Simulation summary

one additional S atom incorporated in an amorphous WN matrix, mean of the values at each cell's most stable position / DFT (r2SCAN) (remark: a most stable site has a host atom moved to another place, and a lower one may have been missed; a learned potential made the glass) / shortest S–host distance 2.39 angstrom / coordination of S 5.3
an extra S atom in amorphous Ti35Al15N50, mean over cells, at the highest saddle of the easiest endless path / DFT (r2SCAN) (remark: a learned potential made the glass) / shortest S–host distance 2.09 angstrom / coordination of S 5.3